| compound | symmetry | case | functional | remark | result |
|---|---|---|---|---|---|
| Ba3O9Ti2Zr | No. 99 | ε_biax = +2.25% in the (001) plane, all other strains zero | rigid-ion Morse (force field) | doubtful | total energy per atom referenced to zero strain 15.27 meV/atom; average in-plane stress (tensile positive) 7.527 GPa |
| monoclinic InSe | - | (010) plane strained biaxially by +2.25% | LDA | - | total energy per atom referenced to zero strain 6.326 meV/atom; average in-plane stress (tensile positive) 2.005 GPa |
| Hf3S4Se2 | - | freestanding sheet, +1.5% in-plane biaxial strain | PET-OMAD-S+D3(BJ) (machine-learned potential) | - | total energy per atom referenced to zero strain 4.204 meV/atom; average in-plane stress (tensile positive) 1.174 N/m |
| Mg2O3Zn | No. 164 | (11-20) plane strained biaxially by +1% | PET-MAD-S 1.6 (machine-learned potential) | - | total energy per atom referenced to zero strain 2.169 meV/atom; average in-plane stress (tensile positive) 3.564 GPa |
| tetragonal O3W | No. 129 | [001] axis strained uniaxially by +0.75% | PBEsol | - | total energy per atom referenced to zero strain 0.345 meV/atom; σ_uniaxial (tensile > 0) 1.372 GPa |
| AlBiO3 | R-3 | +2.4% biaxial strain in the (0001) plane, other dimensions held | PBEsol+D3 | doubtful: it relaxed to a cell whose proportions differ from the given one's by over 8% | total energy per atom referenced to zero strain 14.01 meV/atom; average in-plane stress (tensile positive) 6.759 GPa |
| sinoite (N2OSi2) | - | (010) plane strained biaxially by -3% | PET-OMat-S (machine-learned potential) | - | total energy per atom referenced to zero strain 22.39 meV/atom; average in-plane stress (tensile positive) -9.665 GPa |
| Bi6SeTe5 | No. 156 | ε_biax = -3% in the (0001) plane, all other strains zero | PBE+D3(BJ) | - | total energy per atom referenced to zero strain 19.84 meV/atom; average in-plane stress (tensile positive) -3.446 GPa |
| hexagonal Ge2Bi2Te5 | P-3m1 | -1.5% biaxial strain in the (0001) plane, other dimensions held | r2SCAN+rVV10 | - | total energy per atom referenced to zero strain 4.858 meV/atom; average in-plane stress (tensile positive) -1.623 GPa |
| Fe3MnN | No. 123 | sheared by +4.5% between the [001] and [110] axes | MACE-MPA-0 (machine-learned potential) | - | total energy per atom referenced to zero strain 6.624 meV/atom; τ 4.411 GPa |
| ordered Ga0.75Al0.25As | No. 25 | (100) plane strained biaxially by +2% | GFN1-xTB (tight binding) | - | total energy per atom referenced to zero strain 5.809 meV/atom; average in-plane stress (tensile positive) 2.018 GPa |
| marcasite-type RuTe2 | No. 58 | [100] axis strained uniaxially by +1.2% | TPSS | - | total energy per atom referenced to zero strain 1.314 meV/atom; σ_uniaxial (tensile > 0) 1.517 GPa |